First-principles data

At the GGA-PBEsol level, a S-for-I substitution (SI) (4-fold site) in tetragonal Li<sub>4</sub>SrSe<sub>2</sub>I<sub>2</sub> (P4/mmm) (1-in-8 replacement) shows a total magnetic moment per cell of 0.926 μB and a largest local spin magnetic moment μ<sub>spin</sub> of 0.212 μB.